Computed values

PBEsol run on N vacancy in TiN(001)/m-HfO2(010)/TiN(001), N = 9.4×10¹³ cm⁻², inside the electrode at 4.2 Å from interface 1, first shell of 6 Ti (remark: one site in one model; not checked against measurements) finished: formation energy at the Fermi energy of the electrode, using the N2 molecule as the chemical potential reference = 2.59 eV